Computed values

* SrSeO4 (space group P21/c), interstitial H: r²SCAN with HSE06 band edges number of unpaired electrons in the +1 charge state 0.00, number of unpaired electrons in the 0 charge state 1, number of unpaired electrons in the -1 charge state 0.00
* Cd2OSe (space group #122), Li on the Cd site, defect formation energy minimized over growth conditions: r²SCAN with HSE06 band edges E_form at the VBM (q = +1) 0.44 eV, E_form at the VBM (q = 0) 1.21 eV, E_form at the VBM (q = -1) 1.76 eV
* NiMnSc2O6 (space group P21/c), (010) surface, ending in O over O and Sc, from the bulk band edges: HSE06 IP 6.85 eV
* zinc-blende CdTe (space group F-43m), Cd vacancy, in the growth that favours it most: r²SCAN+rVV10 with HSE06 band edges E_form at the VBM (q = +2) 1.71 eV, E_form at the VBM (q = -1) 2.05 eV, E_form at the VBM (q = -2) 2.68 eV